First-principles data

Crystal & Space group & Case & Method & Remark & Result \\
\hline
ScGa3O6 & Cm & neutral Ga vacancy (site 2 of 3), 30-atom cell & DFT (PBEsol) & - & cell spin magnetic moment 2.999 μ_B; highest spin magnetic moment among all atomic sites 0.528 μ_B \\
Ge3SiO8 & Cmmm & In substituting for Ge (site 2 of 2), 1 in 6 & DFT (PBEsol) & doubtful & cell spin magnetic moment 0.106 μ_B; highest spin magnetic moment among all atomic sites 0.007 μ_B \\
LaYGeO$_{5}$ & Pc & neutral Ge vacancy defect (Vac$_\text{Ge}$) (site 1 of 2), cell size N$_{atoms}$ = 32 & DFT (PBE) & - & cell spin magnetic moment 2 μ_B; highest spin magnetic moment among all atomic sites 0.618 μ_B \\
SnSi$_{4}$C$_{5}$ & P3m1 & Bi-on-Sn substitution (Bi$_\text{Sn}$), substitution level 1/4 & RPBE & - & cell spin magnetic moment 0.938 μ_B; highest spin magnetic moment among all atomic sites 0.233 μ_B \\
Zr$_{3}$S$_{2}$Se$_{4}$ & P$\bar{3}$m1 & neutral Zr vacancy defect (Vac$_\text{Zr}$) (next to 6 Se), cell size N$_{atoms}$ = 36 & DFT (LDA) & doubtful & cell spin magnetic moment 0.220 μ_B; highest spin magnetic moment among all atomic sites 0.044 μ_B \\
CaCH2O3Cl & C2/m & Sc substituting for Ca, 1 in 4 & DFT (r2SCAN) & - & cell spin magnetic moment 0.999 μ_B; highest spin magnetic moment among all atomic sites 0.154 μ_B \\
Sc$_{5}$InN$_{6}$ & P$\bar{3}$m1 & neutral Sc vacancy defect (Vac$_\text{Sc}$) (site 1 of 3), cell size N$_{atoms}$ = 36 & TPSS & doubtful: the moment doesn't fit the electron count, so bands are partly filled on this k-mesh & cell spin magnetic moment 1.625 μ_B; highest spin magnetic moment among all atomic sites 0.160 μ_B \\
willemite-II Si3N4 & I-43d & C substituting for N, 1 in 16 & DFT (PBEsol) & - & cell spin magnetic moment 1 μ_B; highest spin magnetic moment among all atomic sites 0.362 μ_B \\
Co$_{2}$GeSi & P2$_{1}$ & neutral Si vacancy defect (Vac$_\text{Si}$) (next to 7 Co, 5 Ge and 1 Si), cell size N$_{atoms}$ = 32 & DFT (PBE) & doubtful: the moment doesn't fit the electron count, so bands are partly filled on this k-mesh & cell spin magnetic moment 3.636 μ_B; highest spin magnetic moment among all atomic sites 0.367 μ_B \\
Ge2Si & P3m1 & neutral Si vacancy (site 2 of 4), 36-atom cell & DFT (LDA) & doubtful & cell spin magnetic moment 0.247 μ_B; highest spin magnetic moment among all atomic sites 0.041 μ_B \\
AlBN$_{2}$ & P3m1 & neutral Al vacancy defect (Vac$_\text{Al}$), biaxial ε$_{∥}$ = -1% on (0001), 36 atoms/cell & DFT (PBEsol) & - & cell spin magnetic moment 2.96 μ_B \\
herzenbergite (stannous sulfide) & - & In-on-Sn substitution (In$_\text{Sn}$), In doping level: 6.25% & HSEsol & doubtful & cell spin magnetic moment 0.500 μ_B; highest spin magnetic moment among all atomic sites 0.151 μ_B \\
GeSi$_{3}$O$_{8}$ & C2 & neutral F interstitial (F$_\text{i}$), cell size N$_{atoms}$ = 24 & DFT (PBEsol) & - & cell spin magnetic moment 1 μ_B; highest spin magnetic moment among all atomic sites 0.351 μ_B \\
SnSi$_{3}$O$_{8}$ & Cmmm & As-on-O substitution (As$_\text{O}$) (next to 3 Si), substitution level 1/32 & revPBE+D3(BJ) & - & cell spin magnetic moment 1 μ_B; highest spin magnetic moment among all atomic sites 1.090 μ_B \\
SiO2 & C2 & As substituting for O (site 5 of 5), 1 in 24 & DFT (PBEsol) & - & cell spin magnetic moment 1 μ_B; highest spin magnetic moment among all atomic sites 0.385 μ_B \\
Ga$_{4}$Al$_{4}$P$_{7}$As & P3m1 & Ge-on-P substitution (Ge$_\text{P}$) (site 3 of 7), Ge doping level: 14.3% & PBE0 & doubtful & cell spin magnetic moment 0.000 μ_B; highest spin magnetic moment among all atomic sites 0.000 μ_B \\
rock-salt MgS & Fm-3m & Sb substituting for S, 1 in 27 & MS2 & - & cell spin magnetic moment 1 μ_B; highest spin magnetic moment among all atomic sites 0.258 μ_B \\
defect chalcopyrite ZnGa2S4 & I-4 & neutral Ga vacancy (site 2 of 2), 35-atom cell & r²SCAN+rVV10 & - & cell spin magnetic moment 3 μ_B; highest spin magnetic moment among all atomic sites 0.370 μ_B \\
Pb$_{4}$S$_{3}$Se & R$\bar{3}$m & neutral Se vacancy defect (Vac$_\text{Se}$), cell size N$_{atoms}$ = 32 & DFT (r2SCAN) & doubtful & cell spin magnetic moment 0.000 μ_B \\
indium(I) tetrafluoroborate & Pnma & neutral F vacancy defect (Vac$_\text{F}$) (site 2 of 3), cell size N$_{atoms}$ = 24 & DFT (r2SCAN) & - & cell spin magnetic moment 0.999 μ_B; highest spin magnetic moment among all atomic sites 0.214 μ_B \\
Al$_{2}$NP & P3m1 & Si-on-P substitution (Si$_\text{P}$), substitution level 1/9 & DFT (PBEsol) & doubtful & cell spin magnetic moment 0.258 μ_B; highest spin magnetic moment among all atomic sites 0.036 μ_B \\
galena (PbS) & Fm-3m & neutral S-on-Pb antisite, 32-atom cell & DFT (PBEsol) & doubtful & cell spin magnetic moment 1.942 μ_B \\
Cr$_{3}$AlO$_{4}$Cl$_{4}$ & - & neutral Cr vacancy defect (Vac$_\text{Cr}$) (6-fold site) in a sheet, cell size N$_{atoms}$ = 24 & DFT (PBE) & - & cell spin magnetic moment 12 μ_B; highest spin magnetic moment among all atomic sites 2.699 μ_B \\
perovskite KMgF3 & Pm-3m & neutral Mg vacancy, 40-atom cell & PW91 & - & cell spin magnetic moment 1.986 μ_B; highest spin magnetic moment among all atomic sites 0.238 μ_B \\